Simulation summary

According to HSE06, the (100) surface of MgZnSe2 in Pmc21 (ending in MgSe over ZnSe, from the bulk band edges) has an ionization potential of 6.31 eV.

At the HSE06 level, a (100)-oriented monoclinic AgPd(SO4)2 surface in C2/m, #12 (O-terminated, with O and S beneath, from the bulk band edges) shows an ionization potential of 8.73 eV.

At the HSE06 level, a (110)-oriented xenotime TmPO4 surface (terminated by 2 O, with TmP beneath, from the bulk band edges) (remark: 4f levels left out) shows an ionization potential of 9.18 eV.

According to r2SCAN, a (11-1)-oriented triclinic Pd3(AsO4)2 surface in P-1, #2 (O-terminated, with O and As beneath, from the bulk band edges) has an ionization potential of 6.57 eV.

At the HSE06 level, the (111) surface of Ni4TiGeO8 in F-43m (ending in half a plane of Ni over 4 O and Ge, from the bulk band edges) shows an ionization potential of 5.46 eV.

According to HSE06, a (010)-oriented orthorhombic C3H6MnN4O4 surface in Pca2_1, #29 (N-terminated, with N and N beneath, from the bulk band edges) has an ionization potential of 7.60 eV.

At the r2SCAN level, a (31-2) slab of monoclinic NiV4S8 (nickel vanadium sulfide) in C2/m, #12 (S-terminated, with S and 2 V beneath, from the bulk band edges) shows an ionization potential of 5.65 eV.

At the HSE06 level, a (110)-oriented orthorhombic GeSe2 surface in Ibam, #72 (Se-terminated, with Se and 2 Ge beneath, from the bulk band edges) shows an ionization potential of 6.31 eV.

At the r2SCAN level, a (001)-oriented double perovskite NaNd2IrO6 surface (NdO-terminated, with NdO beneath, from the bulk band edges) (remark: 4f levels left out) shows an ionization potential of 3.39 eV.

At the r2SCAN level, a (001)-oriented orthorhombic IrSbS surface in Pca2_1, #29 (S-terminated, with Ir beneath, from the bulk band edges) shows an ionization potential of 5.53 eV.

At the HSE06 level, a (131) slab of monoclinic Sr5CaTe6 (strontium calcium telluride) in C2/m, #12 (Sr5CaTe6-terminated, with Sr5CaTe6 beneath, from the bulk band edges) shows an ionization potential of 4.87 eV.

According to HSE06, a (100)-oriented monoclinic Fe2Se3S surface in Pm, #6 (S-terminated, with Fe beneath, from the bulk band edges) has an ionization potential of 5.86 eV.